Formula; Space group; Case; Method; Calculated band gap [eV]
tetragonal Au2Sn; I4/mmm; -; HSEsol; 0.00
rhombohedral NiCuF6; R-3; -; DFT-PBEsol; 0.00
CuAuSn; F-43m; (110) surface, 10.7 Å film; HSEsol; 0.00
monoclinic In3Se2S2(110) surface; C2/m; thickness t = 7.4 Å; BEEF-vdW; 0.00
Mg2AlGa3O8; R-3m; -; QSGW; 7.21
monoclinic HfTiO; P2/m; -; AM05; 0.00
tetragonal CuZn8(110) surface; I4/mmm; thickness t = 11.4 Å; HSE12s; 0.00
monoclinic Y2RhSi2(010) surface; C2/m; thickness t = 8.3 Å; DFT-HSE06; 0.00